Computed values

Compound	System	Theory	Remark	Result
a Ga vacancy near the interface of SiO2 on the polar faces of GaN	3.9 Å into the GaN from interface 2, the N face, (000-1), of GaN against SiO2, at a site bonded to 4 N	TASK	one site in one model; not converged with the cell's size; an unsure charge correction; the same calculation in HSE06 missed its lab check	effective correlation energy U_eff at charge state -2 0.15 eV
H_i near the a-HfO2/a-In2O3 interface	distance to interface 1 = 3.4 Å, in a-HfO2, CN(O) = 1 at q = +1, CN(Hf) = 2 at q = -1	r2SCAN	one site in one model; not converged with the cell's size; its depth differs with its charge; the same calculation in HSE06 missed its lab check	effective correlation energy U_eff at charge state 0 -3.90 eV